DFT results

Q: What does SCAN+rVV10 give for monoclinic TlHCl2 in #11?
A: The E_f is -0.87 eV per atom.

Q: What does MS-B86bl give for Pt_Au in monoclinic ZnAuMg6 in #12 (1/4 substitution)?
A: The electronic density of states near the Fermi level (within about 0.4 eV) is 0.321 states/eV per atom.

Task: estimate the HSE06 hybrid DFT result for the (100) surface of tetragonal MgRb2Cl2I2 in #139 (t_film = 12.7 Å).
Answer: mean nearest-neighbour distance 2.889 Å, vertical distance between the film's topmost and bottommost nuclei 10.83 Å and minimum interatomic distance 2.453 Å

Task: estimate the PET-OMAD-S (machine-learned potential) result for monoclinic LaCaSr2Te4 in #10.
Answer: volume per atom 33.8 A^3/atom

Q: What does r2SCAN+rVV10 give for V_Sn^{0} (site 2 of 2) in tetragonal Si5GeSn4 in #119 (30-atom cell, chemical potentials of the pure elements) (remark: doubtful: it includes the strain energy of another functional's geometry)?
A: The formation energy E_f is 2.33 eV.

In the lab, Rb2O (Fm-3m) shows a = 6.74 Å (fluorite, X-ray diffraction).
Q: What does r2SCAN meta-GGA give for antifluorite Rb2O?
A: The lattice parameter a is 6.748 Å.

Q: What does r2SCAN meta-GGA give for the (110) surface of HfAu2Zn in Fm-3m (9.2 Å film)?
A: The electronic density of states near the Fermi level (within about 0.2 eV) is 0.530 states/eV per atom.

Task: estimate the HSE06 hybrid DFT result for ZnAl2Se2S2 in P-42m.
Answer: computed E_gap 3.29 eV

Task: estimate the MACE-MPA-0 (machine-learned potential) result for TiAlMo12 in P2/m.
Answer: compression modulus 269 GPa

Q: What does MACE-MPA-0 (machine-learned potential) give for IrCo5Ni in I4mm?
A: The elastic tensor component C44 is 140.3 GPa, the Poisson's ratio ν_H in the Hill approximation is 0.286, the polycrystalline longitudinal elastic wave velocity v_l is 5.675 km s⁻¹, the polycrystalline transverse sound velocity is 3.109 km s⁻¹ and the Debye temperature from elastic constants is 456.0 K.

Q: What does BEEF-vdW give for tetragonal PdHf2Ge2 in #127?
A: The electronic density of states near the Fermi level (within about 0.4 eV) is 0.403 states/eV per atom.

Task: estimate the TM result for V_Ge^{0} in tetragonal Zn2BaGeSi in #107 (25-atom supercell).
Answer: electronic density of states near the Fermi level (within about 0.4 eV) 0.261 states/eV per atom